DFT results

At the r2SCAN+rVV10 with HSE06 band edges level, Tl(0001) on TiO2(110) (brookite structure) shows a ΦBn of 0.37 eV. According to r2SCAN+rVV10 with HSE06 band edges, Ru(0001) on SiO2(100) (rutile structure) has a ΦBn of 2.58 eV. At the r2SCAN with hybrid band edges level, amorphous ZrO2 on top of 1L-MoSe2 (remark: a learned potential made the glass; this method failed its lab check) shows a conduction band offset (CBO, barrier for electrons) of 1.47 eV and a valence band offset (VBO, barrier for holes) of 2.178 eV. According to r2SCAN+rVV10 with HSE06 band edges, a Mo2B(101) contact to AlGaN2(100) [wurtzite (11-20)] (remark: this method failed a lab check: a barrier's change between two metals on one substrate) has a ΦBn of 1.59 eV and a ΦBp of 2.80 eV. At the r2SCAN with HSE06 band edges level, the F-terminated diamond(001)–La interface (remark: this method failed its lab check) shows a ΦBn of 0.36 eV and a ΦBp of 4.94 eV. According to r2SCAN with HSE06 band edges, the Si(001)–CoZn13 interface (remark: this method failed its lab check) has a ΦBn of 0.58 eV and a ΦBp of 0.54 eV. At the r2SCAN+rVV10 with HSE06 band edges level, an Ag3Sn(100) contact to BaBiO3(001) (remark: this method failed a lab check: a barrier's change between two metals on one substrate) shows a ΦBn of 0.11 eV and a ΦBp of 0.48 eV. According to r2SCAN+rVV10 with HSE06 band edges, a WP2(010) contact to GdVO4(110) (remark: this method failed a lab check: a barrier's change between two metals on one substrate; 4f levels left out) has a ΦBn of 0.42 eV and a ΦBp of 4.04 eV. At the r2SCAN with hybrid band edges level, amorphous Hf0.8Sr0.2O1.8 on top of GaN (remark: a learned potential made the glass; this method failed a lab check: barrier for electrons) shows a conduction band offset (CBO, barrier for electrons) of 2.022 eV. According to r2SCAN with HSE06 band edges, the diamond(001)–Ta2Se interface (remark: this method failed its lab check) has a ΦBn of 3.95 eV and a ΦBp of 1.35 eV. At the r2SCAN+rVV10 with HSE06 band edges level, Pnma Ni2Ge(101) on R-3m CuRhO2(10-14) (remark: this method failed a lab check: a barrier's change between two metals on one substrate) shows a ΦBn of 1.33 eV and a ΦBp of 0.96 eV. At the r2SCAN+rVV10 with HSE06 band edges level, a LaMg(111) contact to ZnSnF6(01-12) (remark: this method failed a lab check: a barrier's change between two metals on one substrate) shows a ΦBn of -0.03 eV and a ΦBp of 6.35 eV. At the r2SCAN+rVV10 with HSE06 band edges level, a Ti2N(210) contact to hexagonal Si3N4(10-10) (remark: this method failed a lab check: a barrier's change between two metals on one substrate) shows a ΦBn of 3.11 eV and a ΦBp of 2.68 eV. According to r2SCAN+rVV10 with HSE06 band edges, Sn(100)/LaOCl(001) (matlockite type) has a ΦBn of 1.77 eV. According to r2SCAN with HSE06 band edges, the Si(001)–Mo3Ga interface (remark: this method failed its lab check) has a ΦBn of 0.53 eV and a ΦBp of 0.59 eV. At the r2SCAN+rVV10 with HSE06 band edges level, a ZrN(100) contact to MnO(100) (remark: this method failed a lab check: a barrier's change between two metals on one substrate) shows a ΦBn of 0.24 eV and a ΦBp of 2.77 eV. According to r2SCAN+rVV10 with HSE06 band edges, TiN(001)/Al2O3(11−20) (corundum structure) has a ΦBn of 2.62 eV. At the r2SCAN with HSE06 band edges level, VSi2 on Si(111), with segregated P (remark: this method failed its lab check) shows a ΦBn of 0.41 eV and a ΦBp of 0.71 eV. At the r2SCAN with HSE06 band edges level, the CdS(10-10)–ScCo interface (remark: this method failed its lab check) shows a ΦBn of -0.03 eV and a ΦBp of 2.19 eV. According to r2SCAN+rVV10 with HSE06 band edges, Fm-3m YP(100) on I-43d Th3P4(100) (remark: this method failed a lab check: a barrier's change between two metals on one substrate) has a ΦBn of 0.29 eV and a ΦBp of 0.26 eV. At the r2SCAN with HSE06 band edges level, the ZnO(000-1)–Au3Cu interface (remark: this method failed its lab check) shows a ΦBn of 0.70 eV and a ΦBp of 1.79 eV. According to HSE, phosphorus replacing germanium at the interface between PdGe(001) and Ge(111) (impurity sheet density 1.2×10¹⁴ cm⁻²) (remark: an idealized interface; the same calculation in r2SCAN failed its lab check) has an n-type Schottky barrier ΦBn of 0.57 eV and a hole barrier height of 0.18 eV. At the HSE level, Se substituting for As at the Al(001)/GaAs(001) interface, As-terminated (impurity sheet density 1.56×10¹⁴ cm⁻²) (remark: an idealized interface; the same calculation in r2SCAN failed its lab check on Si and Ge) shows an n-type Schottky barrier ΦBn of 0.33 eV and a hole barrier height of 1.02 eV. At the r2SCAN with HSE06 band edges level, ZrSi on InGaAs2(110) (remark: this method failed a lab check: a barrier's change between two contacts on one III–V crystal; this method failed a lab check: a barrier's change between two nitrides or other such compounds on Si or Ge) shows a ΦBn of -0.15 eV and a ΦBp of 0.67 eV.